* Mg₂MoWSe₈ (C2): r2SCAN (remark: doubtful: it includes the strain energy of another functional's geometry) formation energy referenced to the C2/c phases of MgWSe₄ and MgMoSe₄ -0.061 meV per atom